Simulation summary

With ωB97M-V/C-PCM//B3LYP-D4, we obtain for Si-N bond cleavage in Si(NH2)(OH)2-N(SiH3)2 (silicon nitride cluster model) by HO2⁻ in water, O-O bond of HO2⁻ retained (3 added explicit waters, c(etchant) = 1 mol/L, along the associative path) (remark: this method missed its lab check; the change with temperature is unreliable; ωB97M-V's Si-N barriers are far below those from measured etch rates) a common logarithm of the transition-state theory (TST) rate per bond per second in 1 molar etchant at 80 °C of 2.7.
Calculations on Zr–O bond cleavage in Zr(OH)2F-OZr(OH)3 (a cluster model of ZrO2) by F⁻ in aqueous solution (3 extra explicit H2O, [etchant] = 1 M, incoming ligand coordinates to the metal first) with LC-ωPBE-D3(BJ)/SMD//B3LYP-D4 (remark: this method missed its lab check; includes the metal's uptake of water; the metal may hold too few waters; forms with a further bridge, which can be much lower, were left out) yield a ΔG of the reactant complex vs. separated reactants (25 °C) of -39.3 kJ/mol and a G_rel of the 1st TS (forming Zr–F bond, 25 °C, zero at separated reactants) of -40.0 kJ/mol.
With HISS, we obtain for a pair made of substitutional Ga and substitutional Al in Si (spin state with total moment 1 μB for defect charge -1 and 0 μB for defect charge -2) (remark: the pair isn't bound at some charges; such values missed their lab check) a relaxation energy in charge state -1, from the equilibrium geometry of charge state -2 of 0.23 eV, a dimensionless Huang–Rhys coupling constant S for the defect relaxing in charge state -1 from its charge -2 geometry of 9.1, a 1D effective phonon energy ħΩ, charge -1, -1/-2 CCD of 25 meV, a relaxation energy in charge state -2, from the equilibrium geometry of charge state -1 of 0.25 eV, a dimensionless Huang–Rhys coupling constant S for the defect relaxing in charge state -2 from its charge -1 geometry of 8.3 and a 1D effective phonon energy ħΩ, charge -2, -1/-2 CCD of 30 meV.
With r2SCAN+rVV10, we obtain for the reaction CoCp(CO)2 → Co(C5H5)(CO)* + CO (neutral ligand's displacement) on β-Si3N4(0001) with 6.0 NH2 and 6.0 NH per nm² (1.50 nm² cell) a zero-point energy correction to the adsorption energy before reaction of 0.02 eV and a ZPE(separated products) − ZPE(separated reactants) of -0.05 eV.
With a mean-field microkinetic model on optB88-vdW//rev-vdW-DF2 (worse than guessing on published processes), we obtain for [RhCl(CO)2]2 + NH3 thermal ALD of Rh on an Rh(111) substrate (doses: 10 Pa for 2 s then 100 Pa for 10 s, with 5 s purges) (remark: this model missed its lab check; depends on steps whose barriers are unknown; the model has no sink for the precursor's carbon, so any that stays limits growth; no growth of Rh; that may be false, as this functional puts deposition too far uphill; not yet steady) a net per-cycle Rh growth at 200 °C of 0.023 atoms/nm².
Calculations on diffusion of the O vacancy along the (-101) twin boundary in monoclinic HfO2 (q = 0) with DD-PBE0 (remark: the same calculation in r2SCAN missed its lab check; not relaxed in its magnetic state) yield a segregation energy relative to the same defect in bulk HfO2 (negative = favourable) of -0.16 eV.
Calculations on a Zn atom (bonded to 4 O at 1.91 to 2.07 Å) in amorphous In-Zn oxide (In:Zn = 2:1) (defect-free, quenched sample 4) with r2SCAN with semicore states (remark: such values missed their lab check; a learned potential made the glass) yield a QCC C_Q for Zn-67 of -24.3 MHz.
Calculations on an O atom (bonded to 2 In and 1 Ga at 1.89 to 2.13 Å) in amorphous In-Ga oxide (In:Ga = 1:2) (defect-free, quenched sample 5) with r2SCAN with semicore states (remark: such values missed their lab check; a learned potential made the glass) yield a C_Q(¹⁷O) of 4.27 MHz.
With HSE06 on r2SCAN geometries, we obtain for a Ga atom (bonded to 5 O; 3.28 Å from the defect) at interstitial H (charge -1; as H on metal; nearest metals Ga at 1.7 Å, Ga at 2.0 Å, In at 3.1 Å, In at 3.1 Å and In at 3.3 Å) in non-crystalline In-Ga oxide of metal composition In:Ga = 1:1 (remark: such values missed their lab check; a learned potential made the glass; usually not the lowest form at this charge) a C_Q (e²qQ/h) of ⁷¹Ga of 11.2 MHz.
Calculations on an In atom (bonded to 6 O at 2.07 to 2.27 Å) in amorphous indium gallium zinc oxide with an atomic ratio of In:Ga:Zn = 4:1:1 (defect-free, melt-quenched sample 7) with LAK on r2SCAN geometries (remark: such values missed their lab check, which had only other elements; a learned potential made the glass) yield a ¹¹⁵In quadrupolar coupling constant C_Q of -224 MHz.
Calculations on a pair made of C on the O site and C on the O site in alpha-Al2O3 (Q = 0, S = 1, ~C1) with PBEsol on HSE06 geometries yield a sum of Al atomic spin populations of 0.46 electrons, a sum of C atomic spin populations of 1.24 electrons and a sum of O atomic spin populations of 0.30 electrons.
With binary-encounter-Bethe (BEB) theory on G0W0 levels//ωB97X-D3(BJ), we obtain for gaseous Ni(vtms)(CO)2 (name: dicarbonyl(vinyltrimethylsilane)nickel) (remark: not checked against measurements) a total electron ionization cross section at 70 eV of 28.0 Å², a total electron ionization cross section at 100 eV of 27.9 Å², a total electron ionization cross section at 200 eV of 23.2 Å², a total electron ionization cross section at 500 eV of 14.4 Å² and a total electron ionization cross section at 1000 eV of 8.95 Å².
Calculations on B substituting for Si at the symmetric Σ3 [1-10] tilt grain boundary with (111) boundary plane in fluorite NiSi2 (replacing the least crowded silicon atom, one solute atom for every 0.88 nm²) with r²SCAN (remark: not checked against measurements) yield an E_seg relative to a substitutional site in bulk NiSi2 (negative if bound) of 0.48 eV.
Calculations on the reaction Ir(EtCp)(chd)* → Ir(EtCp)* + chd* on Ir(111) precovered with 5.0 O per nm² (1.61 nm² cell, chd: 1,3-cyclohexadiene) with harmonic transition-state theory on r2SCAN+rVV10//rev-vdW-DF2 (remark: the same calculation in rev-vdW-DF2 missed its lab check on clean surfaces' barriers; the path may rise further; any barrier to entering the layer is left out; only an estimate, as no saddle converged; may be too fast, as any rise to the separated fragments isn't counted) yield a base-10 logarithm of the reaction probability per incident gas molecule at 300 °C, if not blocked by the layer of 0.0.
With RPBE on rescaled r2SCAN geometries, we obtain for decohesion between adjacent (100) planes in IrSi (space group Pnma, #62) (structure type: MnP, cell edges: b < a < c, plane spacing at cut: 0.76 Å, termination: Si (both sides)) (remark: not checked against measurements) a work of cleavage into two relaxed (1×1) surfaces of 4.62 J/m^2, an unrelaxed cleavage energy (total for both faces) of 4.78 J/m^2 and an ideal cleavage strength (rigid separation, estimated at the opening where the r2SCAN stress peaks) of 38.9 GPa.
Calculations on an O atom (bonded to 1 Al at 1.71 Å and 2 Zn at 1.90 to 1.93 Å; 4.3 Å from the defect's centre; 0.1 Å into the amorphous Al2O3 from the interface) at an O vacancy with 2 N in place of 2 O beside it (charge 0; 1.3 Å into the amorphous Al2O3 from the interface) in a stack of a-Al2O3/a-InGaZn4O7 stack with HSE06 ΔSCF (remark: atoms' shifts narrowly missed their lab check; one small model of the interface; includes a wider rearrangement of the stack; atoms move off their sites) yield a ΔE_B(O 1s) referenced to the average line position inside the a-Al2O3 layer without the defect of -1.05 eV.